Computed values

## NaLiTeCl₆ (P3̄1c)
r²SCAN+rVV10 shifted to the HSE06 gap results
RI at 589 nm (polarization ⊥ c): 2.17
n (E ∥ c, λ = 589 nm): 2.14